Relaxed structures from a DFT study of the CsCl-type RhAl(110) / 7 atomic planes of N-terminated rock-salt TaN(111) / CsCl-type RhAl(110) junction

They can include metastable forms and reference structures, such as a clean host or a free molecule. Learned potentials proposed many of the starting structures, and made any amorphous part.

The stack (Al80N48Rh80Ta36), relaxed in r2SCAN under constraints:
244
Lattice="6.044 0 0 0 16.6176 0 0 0 41" pbc="T T F"
Al 1.511 1.108 5.148
Al 4.533 1.108 5.148
Rh 0 3.185 5.148
Rh 3.022 3.185 5.148
Al 1.511 5.262 5.148
Al 4.533 5.262 5.148
Rh 0 7.339 5.148
Rh 3.022 7.339 5.148
Al 1.511 9.417 5.148
Al 4.533 9.417 5.148
Rh 0 11.494 5.148
Rh 3.022 11.494 5.148
Al 1.511 13.571 5.148
Al 4.533 13.571 5.148
Rh 0 15.648 5.148
Rh 3.022 15.648 5.148
Rh 0 1.108 7.251
Rh 3.022 1.108 7.251
Al 1.511 3.185 7.251
Al 4.533 3.185 7.251
Rh 0 5.262 7.251
Rh 3.022 5.262 7.251
Al 1.511 7.339 7.251
Al 4.533 7.339 7.251
Rh 0 9.417 7.251
Rh 3.022 9.417 7.251
Al 1.511 11.494 7.251
Al 4.533 11.494 7.251
Rh 0 13.571 7.251
Rh 3.022 13.571 7.251
Al 1.511 15.648 7.251
Al 4.533 15.648 7.251
Al 4.532 1.111 9.341
Rh 3.02 3.189 9.349
Rh 3.022 7.332 9.346
Rh 6.042 7.336 9.344
Al 1.513 9.412 9.346
Al 4.531 9.413 9.344
Rh 0.002 11.491 9.345
Rh 3.021 11.495 9.345
Al 1.511 13.575 9.346
Al 4.534 13.575 9.346
Rh -0.001 15.654 9.346
Rh 3.023 15.651 9.34
Al 1.511 1.11 9.35
Rh 0.001 3.187 9.351
Al 1.508 5.261 9.356
Al 4.534 5.26 9.355
Rh 3.028 1.107 11.409
Rh 6.031 1.101 11.419
Rh 3.021 5.258 11.432
Rh 6.041 5.268 11.433
Rh 3.024 9.395 11.408
Rh 6.042 9.406 11.412
Rh 3.027 13.592 11.411
Rh 6.042 13.588 11.407
Al 1.498 3.189 11.502
Al 4.544 3.185 11.495
Al 1.493 7.332 11.487
Al 4.544 7.332 11.497
Al 1.516 11.495 11.471
Al 4.533 11.496 11.465
Al 1.529 15.649 11.484
Al 4.521 15.651 11.509
Rh 3.041 11.515 13.447
Al 1.483 1.13 13.521
Rh 6.025 3.225 13.509
Rh 0 7.333 13.515
Rh 6.037 11.491 13.452
Rh 0.082 15.642 13.54
Rh 3.037 3.118 13.574
Al 1.557 5.244 13.647
Rh 2.987 7.372 13.57
Al 4.535 9.421 13.609
Al 1.507 9.453 13.577
Al 1.509 13.535 13.595
Al 4.545 13.595 13.607
Rh 2.97 15.651 13.565
Al 4.559 1.057 13.663
Al 4.473 5.27 13.659
Ta 2.821 2.286 16.048
Ta 1.184 15.959 15.968
Ta 2.721 7.599 16.08
N 1.185 1.251 16.533
N 2.704 14.985 16.691
N 5.731 15.039 16.747
N 4.252 1.249 16.838
N 1.186 6.668 16.756
N 4.219 6.672 16.84
N 2.719 9.462 16.8
N 2.702 4.007 16.877
N 5.732 9.456 16.913
N 1.208 12.21 16.908
N 5.717 3.869 16.98
N 4.265 12.162 16.988
Ta 1.194 10.421 17.687
Ta 2.759 13.328 17.738
Ta 5.767 13.369 17.703
Ta 5.778 2.067 17.805
Ta 1.167 4.983 17.831
Ta 4.209 4.967 17.808
Ta 4.231 10.341 17.804
Ta 5.759 7.569 18.031
Ta 4.166 15.955 17.992
N 4.294 13.936 19.077
N 2.77 0.245 19.191
N 5.733 0.361 19.189
N 5.69 5.615 19.163
N 1.148 8.61 19.212
N 5.768 11.148 19.189
N 2.674 11.223 19.205
N 1.208 13.862 19.22
N 1.183 3.022 19.253
N 4.289 2.984 19.295
N 2.721 5.571 19.281
N 4.253 8.638 19.276
Ta 1.157 6.708 20.227
Ta 2.782 14.994 20.194
Ta 5.674 15.143 20.248
Ta 4.307 6.796 20.313
Ta 1.387 1.107 20.431
Ta 4.175 1.22 20.54
Ta 2.717 3.716 20.507
Ta 5.712 3.927 20.547
Ta 2.588 9.383 20.534
Ta 1.144 12.048 20.536
Ta 4.36 12.236 20.46
Ta 5.795 9.491 20.641
N 4.151 10.517 21.521
N 1.283 15.837 21.533
N 5.825 2.185 21.554
N 4.229 4.994 21.62
N 2.663 7.514 21.588
N 5.754 7.528 21.614
N 2.787 13.152 21.618
N 5.756 13.337 21.598
N 4.245 15.854 21.55
N 1.188 4.875 21.677
N 2.806 2.142 21.867
N 1.121 10.466 21.907
Ta 2.776 0.218 22.782
Ta 1.183 8.541 22.859
Ta 1.175 2.678 23.01
Ta 2.668 5.682 23.023
Ta 2.768 11.014 23.003
Ta 1.281 14.005 22.963
Ta 5.715 5.599 23.128
Ta 4.301 13.906 23.094
N 2.801 14.958 23.81
N 2.62 3.931 23.941
N 1.163 6.66 23.882
N 1.331 12.275 23.93
N 1.245 1.026 24.033
N 5.724 3.859 24.041
N 4.21 6.566 24.029
N 4.288 12.181 24.023
N 5.792 14.878 24.002
N 2.726 9.372 24.064
N 4.243 1.08 24.35
N 5.762 9.395 24.377
Ta 5.829 0.015 24.824
Ta 4.117 3.012 24.772
Ta 4.172 8.33 24.841
Ta 5.892 11.34 24.768
Al 1.915 13.983 27.146
Al 1.954 1.524 27.196
Rh 3.534 3.564 27.244
Al 2.036 5.673 27.151
Al 4.959 5.682 27.169
Al 1.999 9.835 27.194
Rh 0.42 11.875 27.238
Al 5.036 13.991 27.168
Al 4.98 1.522 27.346
Rh 0.447 3.613 27.286
Rh 0.492 7.718 27.316
Rh 3.545 7.798 27.274
Al 5.017 9.835 27.349
Rh 3.503 11.924 27.288
Rh 3.46 16.026 27.317
Rh 0.406 16.106 27.264
Al 1.959 3.603 29.307
Al 5.014 3.607 29.33
Al 1.971 7.746 29.334
Al 5.029 7.744 29.342
Al 1.994 11.914 29.307
Al 4.982 11.917 29.33
Al 1.98 16.055 29.331
Al 4.968 16.053 29.34
Rh 0.466 1.515 29.422
Rh 3.467 1.53 29.412
Rh 0.472 5.668 29.39
Rh 3.489 5.673 29.39
Rh 0.486 9.84 29.41
Rh 3.486 9.825 29.424
Rh 0.464 13.983 29.388
Rh 3.48 13.978 29.391
Al 1.974 1.521 31.486
Al 4.993 1.521 31.476
Rh 0.465 3.599 31.474
Rh 3.486 3.6 31.47
Al 1.976 5.672 31.465
Al 5.002 5.672 31.465
Rh 0.469 7.75 31.475
Rh 3.491 7.747 31.474
Al 1.978 9.83 31.486
Al 5.003 9.831 31.476
Rh 0.467 11.909 31.47
Rh 3.487 11.909 31.475
Al 1.976 13.982 31.464
Al 4.994 13.982 31.465
Rh 0.461 16.056 31.473
Rh 3.484 16.058 31.476
Rh 0.465 1.52 33.569
Rh 3.487 1.52 33.569
Al 1.976 3.597 33.569
Al 4.998 3.597 33.569
Rh 0.465 5.675 33.569
Rh 3.487 5.675 33.569
Al 1.976 7.752 33.569
Al 4.998 7.752 33.569
Rh 0.465 9.829 33.569
Rh 3.487 9.829 33.569
Al 1.976 11.906 33.569
Al 4.998 11.906 33.569
Rh 0.465 13.983 33.569
Rh 3.487 13.983 33.569
Al 1.976 16.061 33.569
Al 4.998 16.061 33.569
Al 1.976 1.52 35.672
Al 4.998 1.52 35.672
Rh 0.465 3.597 35.672
Rh 3.487 3.597 35.672
Al 1.976 5.675 35.672
Al 4.998 5.675 35.672
Rh 0.465 7.752 35.672
Rh 3.487 7.752 35.672
Al 1.976 9.829 35.672
Al 4.998 9.829 35.672
Rh 0.465 11.906 35.672
Rh 3.487 11.906 35.672
Al 1.976 13.983 35.672
Al 4.998 13.983 35.672
Rh 0.465 16.061 35.672
Rh 3.487 16.061 35.672

The stack (Al80N48Rh80Ta36), relaxed in r2SCAN under constraints:
244
Lattice="6.044 0 0 0 16.6176 0 0 0 41" pbc="T T F"
Al 1.511 1.108 5.148
Al 4.533 1.108 5.148
Rh 0 3.185 5.148
Rh 3.022 3.185 5.148
Al 1.511 5.262 5.148
Al 4.533 5.262 5.148
Rh 0 7.339 5.148
Rh 3.022 7.339 5.148
Al 1.511 9.417 5.148
Al 4.533 9.417 5.148
Rh 0 11.494 5.148
Rh 3.022 11.494 5.148
Al 1.511 13.571 5.148
Al 4.533 13.571 5.148
Rh 0 15.648 5.148
Rh 3.022 15.648 5.148
Rh 0 1.108 7.251
Rh 3.022 1.108 7.251
Al 1.511 3.185 7.251
Al 4.533 3.185 7.251
Rh 0 5.262 7.251
Rh 3.022 5.262 7.251
Al 1.511 7.339 7.251
Al 4.533 7.339 7.251
Rh 0 9.417 7.251
Rh 3.022 9.417 7.251
Al 1.511 11.494 7.251
Al 4.533 11.494 7.251
Rh 0 13.571 7.251
Rh 3.022 13.571 7.251
Al 1.511 15.648 7.251
Al 4.533 15.648 7.251
Rh 3 3.173 9.347
Rh 6.021 3.172 9.345
Al 1.519 5.259 9.342
Al 4.54 5.259 9.344
Rh 0.03 7.349 9.343
Rh 3.051 7.348 9.343
Rh 0.022 11.482 9.346
Rh 3.045 11.481 9.344
Al 1.504 13.568 9.341
Al 4.526 13.568 9.343
Rh 2.993 15.658 9.342
Rh 6.016 15.657 9.342
Al 1.479 1.106 9.368
Al 4.501 1.106 9.369
Al 1.543 9.415 9.369
Al 4.565 9.415 9.369
Rh 3.038 5.248 11.406
Rh 0.019 5.254 11.401
Rh 3.004 13.564 11.399
Rh 6.03 13.558 11.404
Rh 2.953 1.103 11.47
Rh 5.974 1.099 11.471
Al 1.428 3.165 11.47
Al 4.462 3.167 11.476
Al 1.595 7.343 11.461
Al 4.614 7.343 11.46
Rh 0.07 9.413 11.471
Rh 3.093 9.409 11.471
Al 1.593 11.475 11.469
Al 4.603 11.476 11.475
Al 1.427 15.65 11.46
Al 4.453 15.651 11.459
Rh 2.809 3.177 13.499
Rh 5.838 3.186 13.505
Al 4.603 5.254 13.548
Rh 0.2 7.291 13.477
Rh 3.227 7.294 13.485
Rh 0.21 11.488 13.5
Rh 3.225 11.498 13.505
Al 4.465 13.563 13.54
Rh 2.819 15.6 13.477
Rh 5.837 15.602 13.485
Al 1.581 5.264 13.555
Al 1.442 13.572 13.554
Al 1.312 1.088 13.696
Al 4.338 1.099 13.698
Al 1.708 9.397 13.697
Al 4.725 9.407 13.698
N 2.248 4.259 15.377
N 0.766 12.562 15.379
N 5.257 4.181 15.496
N 0.629 6.861 15.526
N 3.665 6.9 15.542
N 3.8 12.481 15.502
N 2.381 15.165 15.524
N 5.391 15.205 15.541
N 0.964 1.248 15.616
N 3.982 1.229 15.597
N 5.073 9.539 15.598
N 2.049 9.559 15.617
Ta 2.47 2.41 16.209
Ta 0.539 10.717 16.216
Ta 5.486 2.34 16.368
Ta 3.568 10.646 16.378
Ta 0.757 5.205 16.592
Ta 3.711 5.214 16.641
Ta 2.256 13.51 16.593
Ta 5.344 13.519 16.641
Ta 5.164 7.724 16.743
Ta 3.889 16.03 16.74
Ta 2.154 7.747 16.776
Ta 0.855 16.055 16.775
N 2.386 0.556 17.849
N 3.79 3.1 17.751
N 0.834 3.167 17.789
N 5.267 11.408 17.757
N 2.177 11.476 17.796
N 5.364 0.646 17.882
N 5.261 5.839 17.921
N 0.625 8.866 17.852
N 3.691 8.955 17.886
N 3.798 14.148 17.922
N 2.232 5.755 18.003
N 0.782 14.062 18.002
Ta 0.726 6.912 18.984
Ta 3.687 6.988 19.037
Ta 2.288 15.22 18.983
Ta 5.374 15.297 19.036
Ta 0.924 1.364 19.204
Ta 5.093 4.148 19.171
Ta 2.088 9.675 19.209
Ta 3.961 12.457 19.173
Ta 3.736 1.389 19.272
Ta 2.321 3.914 19.251
Ta 5.322 9.698 19.278
Ta 0.691 12.223 19.255
N 5.394 2.38 20.197
N 3.663 10.689 20.201
N 2.159 7.796 20.327
N 5.253 7.782 20.327
N 0.854 16.105 20.326
N 3.804 16.091 20.326
N 0.718 5.027 20.362
N 3.702 5.236 20.355
N 2.293 13.337 20.363
N 5.355 13.547 20.355
N 2.379 2.357 20.641
N 0.632 10.667 20.646
Ta 2.293 0.469 21.549
Ta 0.72 8.777 21.552
Ta 0.684 2.913 21.715
Ta 2.327 11.222 21.718
Ta 2.198 5.857 21.802
Ta 5.24 5.878 21.754
Ta 0.814 14.166 21.805
Ta 3.816 14.188 21.752
N 5.229 4.097 22.613
N 0.688 6.866 22.578
N 3.828 12.407 22.614
N 2.324 15.177 22.576
N 0.684 1.261 22.773
N 2.118 4.16 22.779
N 3.731 6.766 22.755
N 2.328 9.57 22.777
N 0.894 12.47 22.784
N 5.324 15.076 22.756
N 3.721 1.341 23.019
N 5.336 9.649 23.022
Ta 3.712 3.266 23.48
Ta 5.343 11.575 23.481
Ta 5.231 0.23 23.553
Ta 3.826 8.538 23.554
Al 3.024 1.61 25.948
Rh 4.452 3.723 25.934
Al 3.041 5.836 25.866
Al 5.982 5.836 25.874
Al 6.029 9.918 25.947
Rh 4.602 12.032 25.935
Al 3.071 14.148 25.874
Al 6.012 14.146 25.865
Al 0.04 1.73 25.988
Rh 1.534 3.768 25.986
Rh 1.502 7.886 26.021
Rh 4.427 7.935 26.011
Al 2.97 10.039 25.989
Rh 1.475 12.078 25.986
Rh 1.507 16.196 26.021
Rh 4.626 16.244 26.01
Al -0.001 3.765 28.012
Al 3.005 3.759 28.027
Al 6.033 7.899 28.034
Al 0.004 12.068 28.028
Al 3.01 12.074 28.012
Al 3.02 16.209 28.033
Rh 1.519 1.683 28.111
Rh 4.536 1.684 28.123
Rh 1.495 5.826 28.092
Rh 4.52 5.824 28.097
Al 2.981 7.906 28.059
Rh 1.49 9.992 28.11
Rh 4.517 9.993 28.123
Rh 1.514 14.136 28.091
Rh 4.533 14.134 28.097
Al 0.028 16.215 28.059
Al 3.023 1.68 30.184
Al 6.04 1.68 30.181
Rh 1.505 3.754 30.174
Rh 4.527 3.758 30.178
Al 3.01 5.829 30.171
Al 6.036 5.829 30.168
Rh 1.497 7.91 30.178
Rh 4.522 7.905 30.178
Al 3.013 9.989 30.181
Al 6.03 9.989 30.184
Rh 1.505 12.063 30.174
Rh 4.526 12.067 30.178
Al 3.017 14.137 30.168
Al 6.043 14.138 30.17
Rh 1.512 16.218 30.178
Rh 4.531 16.214 30.178
Rh 1.505 1.677 32.272
Rh 4.527 1.677 32.272
Al 3.016 3.754 32.272
Al 6.038 3.754 32.272
Rh 1.505 5.832 32.272
Rh 4.527 5.832 32.272
Al 3.016 7.909 32.272
Al 6.038 7.909 32.272
Rh 1.505 9.986 32.272
Rh 4.527 9.986 32.272
Al 3.016 12.063 32.272
Al 6.038 12.063 32.272
Rh 1.505 14.14 32.272
Rh 4.527 14.14 32.272
Al 3.016 16.218 32.272
Al 6.038 16.218 32.272
Al 3.016 1.677 34.375
Al 6.038 1.677 34.375
Rh 1.505 3.754 34.375
Rh 4.527 3.754 34.375
Al 3.016 5.832 34.375
Al 6.038 5.832 34.375
Rh 1.505 7.909 34.375
Rh 4.527 7.909 34.375
Al 3.016 9.986 34.375
Al 6.038 9.986 34.375
Rh 1.505 12.063 34.375
Rh 4.527 12.063 34.375
Al 3.016 14.14 34.375
Al 6.038 14.14 34.375
Rh 1.505 16.218 34.375
Rh 4.527 16.218 34.375

The stack (Al80N48Rh80Ta36), relaxed in r2SCAN under constraints:
244
Lattice="6.044 0 0 0 16.6176 0 0 0 41" pbc="T T F"
Al 1.511 1.108 5.148
Al 4.533 1.108 5.148
Rh 0 3.185 5.148
Rh 3.022 3.185 5.148
Al 1.511 5.262 5.148
Al 4.533 5.262 5.148
Rh 0 7.339 5.148
Rh 3.022 7.339 5.148
Al 1.511 9.417 5.148
Al 4.533 9.417 5.148
Rh 0 11.494 5.148
Rh 3.022 11.494 5.148
Al 1.511 13.571 5.148
Al 4.533 13.571 5.148
Rh 0 15.648 5.148
Rh 3.022 15.648 5.148
Rh 0 1.108 7.251
Rh 3.022 1.108 7.251
Al 1.511 3.185 7.251
Al 4.533 3.185 7.251
Rh 0 5.262 7.251
Rh 3.022 5.262 7.251
Al 1.511 7.339 7.251
Al 4.533 7.339 7.251
Rh 0 9.417 7.251
Rh 3.022 9.417 7.251
Al 1.511 11.494 7.251
Al 4.533 11.494 7.251
Rh 0 13.571 7.251
Rh 3.022 13.571 7.251
Al 1.511 15.648 7.251
Al 4.533 15.648 7.251
Al 1.506 1.107 9.343
Al 4.532 1.107 9.332
Rh 3.019 3.188 9.345
Rh 6.042 3.188 9.345
Rh 0 7.338 9.344
Rh 3.023 7.336 9.348
Al 1.515 9.416 9.345
Al 4.534 9.416 9.334
Rh 0.003 11.497 9.347
Rh 3.024 11.497 9.347
Rh 3.022 15.646 9.344
Rh 6.043 15.644 9.349
Al 1.508 5.264 9.353
Al 4.533 5.264 9.356
Al 1.514 13.571 9.354
Al 4.532 13.571 9.356
Rh 3.027 1.111 11.397
Rh 6.025 1.099 11.404
Rh 3.02 5.262 11.428
Rh 6.04 5.27 11.43
Rh 3.039 9.407 11.407
Rh 6.04 9.42 11.4
Rh 0.001 13.568 11.429
Rh 3.027 13.578 11.432
Al 1.487 3.194 11.481
Al 4.539 3.191 11.486
Al 1.493 7.33 11.487
Al 4.551 7.334 11.508
Al 1.533 11.5 11.488
Al 4.53 11.497 11.493
Al 1.53 15.638 11.487
Al 4.512 15.641 11.51
Al 1.504 1.118 13.459
Rh 6.021 3.22 13.496
Rh 0.019 7.322 13.536
Al 1.519 9.422 13.474
Rh 3.046 11.526 13.5
Rh 2.999 15.633 13.546
Al 4.515 1.099 13.629
Rh 2.981 3.14 13.561
Rh 2.973 7.374 13.557
Al 4.551 9.408 13.637
Rh 0.044 11.443 13.576
Rh 0.052 15.683 13.551
Al 1.555 5.252 13.669
Al 4.476 5.269 13.653
Al 1.466 13.554 13.657
Al 4.593 13.573 13.653
Ta 2.399 2.593 16.026
Ta 2.33 7.907 16.017
Ta 0.749 16.235 15.989
Ta 0.631 10.875 16.057
N 0.758 1.564 16.501
N 2.296 9.864 16.544
N 0.793 7.007 16.75
N 2.32 15.333 16.688
N 2.262 4.346 16.814
N 3.815 7.043 16.842
N 0.787 12.641 16.818
N 5.313 15.351 16.815
N 3.822 1.562 16.854
N 5.277 9.834 16.896
N 5.295 4.224 16.962
N 3.831 12.491 16.965
Ta 3.754 5.285 17.693
Ta 2.317 13.665 17.731
Ta 5.326 2.411 17.771
Ta 3.702 10.728 17.807
Ta 5.336 13.649 17.761
Ta 0.734 5.316 17.918
Ta 5.451 7.982 17.972
Ta 3.766 16.282 18
N 5.176 6.131 19.063
N 3.837 14.255 19.1
N 2.345 0.612 19.187
N 5.341 0.722 19.174
N 0.785 3.352 19.244
N 0.747 8.846 19.224
N 3.835 8.93 19.237
N 2.321 11.607 19.229
N 0.785 14.192 19.211
N 3.905 3.35 19.257
N 2.363 5.911 19.259
N 5.265 11.58 19.294
Ta 2.326 15.334 20.164
Ta 0.762 6.953 20.254
Ta 5.23 15.471 20.261
Ta 0.961 1.435 20.358
Ta 5.386 4.457 20.396
Ta 3.878 7.168 20.364
Ta 3.791 1.596 20.527
Ta 2.369 4.081 20.462
Ta 2.142 9.717 20.452
Ta 0.804 12.333 20.468
Ta 3.85 12.566 20.509
Ta 5.383 9.839 20.559
N 3.744 10.831 21.538
N 5.338 13.661 21.547
N 0.828 16.205 21.485
N 3.791 16.175 21.533
N 5.384 2.625 21.64
N 2.263 7.857 21.606
N 5.319 7.87 21.631
N 2.31 13.51 21.627
N 0.813 5.231 21.678
N 3.831 5.259 21.675
N 2.17 2.417 21.787
N 0.713 10.787 21.86
Ta 2.388 0.506 22.799
Ta 0.754 8.879 22.822
Ta 3.78 3.096 22.997
Ta 2.245 6.025 23.043
Ta 2.353 11.319 22.987
Ta 3.84 14.233 23.047
Ta 0.829 14.285 22.975
Ta 5.3 5.988 23.149
Ta 0.736 3.109 23.214
N 2.33 15.322 23.8
N 2.28 4.239 23.889
N 0.763 7.001 23.909
N 0.9 12.581 23.932
N 5.318 4.21 23.972
N 2.311 9.684 24.02
N 3.828 12.518 23.98
N 5.342 15.208 23.975
N 0.827 1.363 24.052
N 3.84 1.391 24.061
N 3.8 6.916 24.076
N 5.34 9.759 24.35
Ta 5.352 0.371 24.75
Ta 5.423 11.707 24.763
Ta 3.759 8.691 24.863
Al 4.163 6.244 27.148
Al 1.171 6.297 27.138
Al 1.09 14.564 27.143
Rh 5.636 0.06 27.238
Al 1.136 2.103 27.181
Al 4.139 2.136 27.203
Al 1.204 10.385 27.233
Rh 5.676 12.422 27.222
Al 4.223 14.551 27.153
Rh 2.648 0.004 27.292
Rh 2.634 4.185 27.312
Rh 5.68 4.2 27.307
Rh 5.684 8.333 27.301
Rh 2.757 8.357 27.271
Rh 2.665 12.515 27.299
Al 4.16 10.433 27.351
Al 1.155 0.025 29.31
Al 4.147 0.026 29.318
Al 1.142 4.187 29.31
Al 4.168 4.186 29.304
Al 1.151 8.33 29.323
Al 4.202 8.33 29.34
Al 1.168 12.499 29.309
Al 4.162 12.503 29.319
Rh 2.652 2.099 29.379
Rh 5.676 2.094 29.388
Rh 2.663 6.275 29.381
Rh 5.687 6.261 29.381
Rh 2.661 10.408 29.423
Rh 5.702 10.424 29.412
Rh 2.658 14.573 29.374
Rh 5.682 14.565 29.372
Al 1.152 6.255 31.45
Rh 2.658 0.03 31.459
Rh 5.68 0.024 31.456
Al 1.145 2.106 31.453
Al 4.17 2.106 31.452
Rh 2.661 4.179 31.451
Rh 5.681 4.183 31.455
Al 4.173 6.256 31.45
Rh 2.665 8.334 31.466
Rh 5.688 8.333 31.467
Al 1.151 10.417 31.479
Al 4.181 10.416 31.471
Rh 2.664 12.497 31.461
Rh 5.686 12.5 31.46
Al 1.152 14.571 31.45
Al 4.169 14.571 31.451
Al 1.151 0.029 33.554
Al 4.173 0.029 33.554
Rh 2.662 2.105 33.554
Rh 5.684 2.105 33.554
Al 1.151 4.182 33.554
Al 4.173 4.182 33.554
Rh 2.662 6.26 33.554
Rh 5.684 6.26 33.554
Al 1.151 8.337 33.554
Al 4.173 8.337 33.554
Rh 2.662 10.414 33.554
Rh 5.684 10.414 33.554
Al 1.151 12.491 33.554
Al 4.173 12.491 33.554
Rh 2.662 14.568 33.554
Rh 5.684 14.568 33.554
Rh 2.662 0.029 35.657
Rh 5.684 0.029 35.657
Al 1.151 2.105 35.657
Al 4.173 2.105 35.657
Rh 2.662 4.182 35.657
Rh 5.684 4.182 35.657
Al 1.151 6.26 35.657
Al 4.173 6.26 35.657
Rh 2.662 8.337 35.657
Rh 5.684 8.337 35.657
Al 1.151 10.414 35.657
Al 4.173 10.414 35.657
Rh 2.662 12.491 35.657
Rh 5.684 12.491 35.657
Al 1.151 14.568 35.657
Al 4.173 14.568 35.657
